Simulation summary

According to GGA-PBEsol, RuSi (No. 221) (in tension along [221], other stresses relaxed) (remark: past the first instability in r2SCAN) has a σ_true at 7.5% tensile strain of 15.2 GPa, a σ_true at 10% tensile strain of 18.4 GPa, a σ_true at 12.5% tensile strain of 20.6 GPa, a σ_true at 15% tensile strain of 22.0 GPa, a σ_true at 17.5% tensile strain of 22.7 GPa and a σ_true at 20% tensile strain of 23.1 GPa.